First-principles data

ωB97M(2)//PBE0-D3(BJ) predicts that the gas-phase reaction CH3CH(CH3)CHC(CH3)CH3 → Hdmpd + H2 (Hdmpd: 2,4-dimethyl-1,3-pentadiene) (remark: not checked against measurements) has a molar reaction enthalpy at 298 K of 120.1 kJ mol⁻¹. ωB97M-V//ωB97X-D3(BJ) gives the gas-phase formation of Sc(SiH<sub>3</sub>)Cl<sub>2</sub> and SiH<sub>3</sub>Cl from ScCl<sub>3</sub> and Si<sub>2</sub>H<sub>6</sub> by silylation (remark: not checked against measurements) a ΔH of reaction at 298 K of 128.0 kJ mol⁻¹, a molar Gibbs energy change on reaction at 100 °C and a pressure of 1 bar of 120.1 kJ mol⁻¹, a molar Gibbs energy change on reaction at 200 °C and a pressure of 1 bar of 118.6 kJ mol⁻¹, a molar Gibbs energy change on reaction at 300 °C and a pressure of 1 bar of 117.2 kJ mol⁻¹ and a molar Gibbs energy change on reaction at 400 °C and a pressure of 1 bar of 115.9 kJ mol⁻¹. PBE0-D3(BJ) gives the gas-phase reaction SiPh(OMe)3 + HF → SiF(OMe)3 + C6H6 (remark: not checked against measurements) an enthalpy change of the reaction at 298 K of -134.4 kJ mol⁻¹ and an entropy of reaction at 298 K and 1 bar of 7 J/(mol K). optB88-vdW//PBE0-D3(BJ) gives the gas-phase reaction MoOF3 → MoOF2 + F a molar reaction enthalpy at 298 K of 492.4 kJ mol⁻¹. PBE0-D3(BJ) predicts that the gas-phase reaction Ti(NMe2)3(O2CH) → TiH(NMe2)3 + CO2 (remark: not checked against measurements) has an enthalpy change of the reaction at 298 K of 156.0 kJ mol⁻¹ and an entropy of reaction at 298 K and 1 bar of 145 J/(mol K). ωB97M(2)//PBE0-D3(BJ) gives the gas-phase reaction Ca(OEt)2 → CaH(OEt) + MeCHO (remark: not checked against measurements) an enthalpy change of the reaction at 298 K of 223.0 kJ mol⁻¹. r2SCAN-D4//ωB97X-D3(BJ) predicts that the gas-phase reaction Hf(CH3O)3Cp + SiF(OH)(OSiH3)2 → Hf(OSiF(OSiH3)2)(CH3O)3 + CpH (second reactant: a molecular model of a silanol beside a fluoride; surface modeled: silica) (remark: not checked against measurements) has a ΔH of reaction at 298 K of -21.8 kJ mol⁻¹. CCSD(T)//PBE0-D3(BJ) predicts that the gas-phase reaction TaH(OMe)4 → Ta(OMe)3 + MeOH (remark: not checked against measurements) has an enthalpy change of the reaction at 298 K of 241.3 kJ mol⁻¹. PBE0-D3(BJ) predicts that the gas-phase reaction Y(NEt2)3 → Y(NHEt)(NEt2)2 + C2H4 (remark: not checked against measurements) has an enthalpy change of the reaction at 298 K of 100.7 kJ mol⁻¹ and an entropy of reaction at 298 K and 1 bar of 199 J/(mol K). r2SCAN-D4//PBE0-D3(BJ) predicts that the gas-phase reaction SnH3(nPr) → SnH2 + C3H8 (remark: not checked against measurements) has an enthalpy change of the reaction at 298 K of 59.5 kJ mol⁻¹. r2SCAN+rVV10//PBE0-D3(BJ) predicts that the gas-phase reaction Sc(Me-amd)Cp2 → ScCp2 + Me-amd (Me-amd: N,N'-dimethylacetamidinate) (remark: not checked against measurements) has a molar reaction enthalpy at 298 K of 424.4 kJ mol⁻¹. CCSD(T)//PBE0-D3(BJ) predicts that the gas-phase reaction SiH3OC(CF3)(CHC(CF3)(O)) → SiHOC(CF3)(CHC(CF3)(O)) + H2 (remark: not checked against measurements; a ground state's spin is unsure) has a molar reaction enthalpy at 298 K of 116.4 kJ mol⁻¹. r2SCAN-D4//ωB97X-D3(BJ) predicts that the gas-phase addition WOCl4 + SiH4 → W(SiH3)(OH)Cl4 (remark: not checked against measurements; a species has a lower, rearranged form) has a ΔH of reaction at 298 K of 77.0 kJ mol⁻¹. ωB97M-V//PBE0-D3(BJ) predicts that the gas-phase reaction Ti(C5Me5)(OMe)3 + H2 → Ti(C5Me5)H(OMe)2 + MeOH (remark: not checked against measurements) has an enthalpy change of the reaction at 298 K of 112.5 kJ mol⁻¹, a free energy change ΔG for the reaction at 298 K, 1 bar of 98 kJ mol⁻¹, a free energy change ΔG for the reaction at 500 K, 1 bar of 87 kJ mol⁻¹ and a free energy change ΔG for the reaction at 700 K, 1 bar of 78 kJ mol⁻¹. ωB97M-V//PBE0-D3(BJ) predicts that the gas-phase reaction MoBr4 + NH3 → MoBr3(NH2) + HBr (remark: not checked against measurements) has an enthalpy change of the reaction at 298 K of 48.3 kJ mol⁻¹, a free energy change ΔG for the reaction at 298 K, 1 bar of 42 kJ mol⁻¹, a free energy change ΔG for the reaction at 500 K, 1 bar of 35 kJ mol⁻¹ and a free energy change ΔG for the reaction at 700 K, 1 bar of 28 kJ mol⁻¹. CCSD(T)//PBE0-D3(BJ) predicts that the gas-phase reaction Zr(NiPr2)(OMe)3 → ZrH(OMe)3 + iPrN=CMe2 (remark: not checked against measurements) has an enthalpy change of the reaction at 298 K of 170.5 kJ mol⁻¹.